Calculated properties

the asymmetric 43.2° grain boundary (5 -8 4)/(-10 -2 1) (Σ35) in CsCl-type NiAl was studied in DFT-r2SCAN (remark: may depend on the cell's size), where its interface excess volume per area equals 0.31 Å, its smallest distance between two Al atoms equals 2.52 Å, its min. Al-Ni interatomic distance, d_min equals 2.29 Å and its smallest distance between two Ni atoms equals 2.40 Å.

Si substituting for Al at the metastable form of the coincidence interface of RuAl(110) with O-terminated α-quartz SiO2(0001) (minimum-energy site, areal solute density 1/1.26 nm⁻², commensurate 10:6 surface cells, θ = 0°, ε(SiO2) = 1.1%, -1%) was studied in DFT-r2SCAN (remark: an idealized interface, with no sites tried inside the SiO2; the partner has distorted; the clean interface may be only metastable; may not be fully relaxed; the host has moments that may be an artifact; the interface was relaxed in a higher electronic state), where its r_min(Si–Ru) measured from the solute equals 2.32 Å, its r_min(Si–Al) measured from the solute equals 2.79 Å, its Bader charge on the Si solute atom equals 0.93 e and its Voronoi volume of the Si solute equals 12.0 Å³.

Within transition-state theory on r2SCAN+rVV10, the reaction [C4H9S]* + Ru(tmm)(CO)3 → [C4H9S]Ru(tmm)(CO)2* + CO (Ru(tmm)(CO)3 = tricarbonyl(trimethylenemethane)ruthenium) at a full inhibitor layer of butanethiol (bound by BuSH + OH* → C4H9S* + H2O; 3.0 per nm²), less one molecule per cell, on hydroxylated monoclinic ZrO2(-111), with 4.5 bridging OH per nm² (1.33 nm² cell, gas at 10 Pa) (remark: not checked against measurements; an unconfirmed saddle; with estimated vibrations) is found to have a k_B T² d ln k/dT for the reaction from the adsorbed state at 250 °C of 1.63 eV, a log10 of the pre-exponential factor for the reaction from the adsorbed state in s⁻¹ at 250 °C of 13.1, a decadic logarithm of the rate coefficient in s⁻¹ for reaction out of the adsorbed state at 250 °C of -2.7, a lg(k_rev/s⁻¹), T = 250 °C of 5.4 and a log10 of the reaction probability per surface collision at 250 °C of -11.8.

An isolated [2-1-10] wire in vacuum, 0.58 nm in diameter, of dipalladium silicide (P-62m, no. 189) (modeled as a periodic Pd8Si4 cell of 12 atoms) was studied in PBEsol on rescaled r2SCAN geometries (remark: not checked against measurements; partly reconstructed from the ideal cut), where its energy per atom relative to the bulk crystal at 0 K equals 1.135 eV/atom and its excess energy per unit nominal surface area at 0 K equals 1.88 J m-2.

a Si dangling bond (backed by two Si and one Ge) near the interface of HfO2/SiO2 on Si0.75Ge0.25(001) strained to Si (0.4 Å into the Si0.75Ge0.25 from interface 1, the upper (001) face of Si0.75Ge0.25 against SiO2, total charge 0, reaction: Si-H → bare Si + H in a nearby bond) was studied in HISS + transition-state theory with a kT/h prefactor (remark: one path at one site in one model; the products have a lower arrangement; the same calculation in HSE06 missed its lab check), where its log10(k_rev/s⁻¹) with zero-point energy correction at 125 °C equals 4.2 and its log10(k_rev/s⁻¹) with zero-point energy correction at 400 °C equals 8.0.

An O atom (neighbours Ga at 1.83 Å (which has 5 O), Zn at 2.03 Å (4 O), In at 2.14 Å (6 O), In at 2.25 Å (5 O); 3.19 Å from the defect) at an O vacancy (charge 0; the missing O was bonded to 2 In and 1 Ga; nearest metals Ga at 1.6 Å, In at 1.8 Å, In at 2.4 Å, Ga at 3.3 Å and Zn at 3.4 Å) in a-InGaZnO4 obtained at a quenching rate of 3 K ps⁻¹ was studied in r2SCAN ΔSCF (remark: not checked against measurements; a learned potential made the glass), where its O 1s XPS binding energy shift vs. the mean over O atoms in the defect-free film equals -0.01 eV.

gaseous FeF2(CO)3 (name: tricarbonyldifluoroiron) was studied in ωB97M-V//ωB97X-D3(BJ) (remark: not checked against measurements; a ground state's spin is unsure), where its adiabatic ionization energy equals 8.86 eV and its vertical detachment energy of the anion equals 2.97 eV.

the surface reaction Mo(NH3)Br4(ads) → Mo(NH2)Br4(ads) + H(ads) on the Mo/N-terminated (001) plane of β-Mo2N was studied in rev-vdW-DF2, where its nitrogen-hydrogen distance in the activated complex (bond being broken) equals 1.34 Å, its absolute value of the transition-state imaginary frequency, frozen slab equals 1147 cm^-1, its q_ads(TS), net Bader charge equals -1.10 e and its ZPE(TS) − ZPE(reactant state) equals -0.18 eV.

the elementary step CHCHCCH* + * → CHCCHC* + H* on Ru(10-11) was studied in harmonic transition-state theory on optB88-vdW//rev-vdW-DF2 (remark: the same calculation in rev-vdW-DF2 missed its lab check on barriers), where its log10(k_f/s⁻¹) at 200 °C equals 8.4, its log10(k_f/s⁻¹) at 300 °C equals 9.3, its log10(k_f/s⁻¹) at 400 °C equals 9.9 and its base-10 logarithm of the per-site reverse rate constant in s⁻¹ at 300 °C and unit coverages equals 6.4.

a perovskite superlattice with SrTiO3 and LaAlO3 layered parallel to the (111) plane (I-4 phase, 1/1 cation-layer periodicity, no external stress) was studied in r2SCAN+rVV10 (remark: not checked against measurements; its symmetry isn't settled), where its ⟨Sr–X⟩ bond length equals 2.693 Å, its d_min of Sr bonds equals 2.599 Å, its effective coordination number of Sr equals 11.5, its largest Sr displacement magnitude u_max from ideal positions equals 0.00 Å, its ⟨La–X⟩ bond length equals 2.669 Å and its d_min of La bonds equals 2.550 Å.

Within LAK on r2SCAN geometries, an O atom (bonded to 2 In and 1 Ga; 3.40 Å from the defect) at an O vacancy (charge +2; the missing O was bonded to 2 In and 1 Ga; nearest metals In at 2.0 Å, In at 2.4 Å, Ga at 2.6 Å, Ga at 3.0 Å and Ga at 3.4 Å) in a-InGaZnO (In:Ga:Zn = 3:2:1) (remark: such values missed their lab check; a learned potential made the glass) is found to have a nuclear quadrupole coupling constant C_Q of ¹⁷O of 5.26 MHz.

Within DFT-r2SCAN, an O atom (bonded to 2 In and 1 Zn; 3.87 Å from the defect) at an O vacancy (charge 0; the missing O was bonded to 3 In; nearest metals In at 1.7 Å, In at 1.8 Å, In at 2.8 Å, In at 3.3 Å and In at 3.7 Å) in amorphous indium zinc oxide with an atomic In:Zn ratio of 2:1 (remark: such values missed their lab check; a learned potential made the glass) is found to have a nuclear quadrupole coupling constant C_Q of ¹⁷O of 4.87 MHz and a η_Q of 0.63.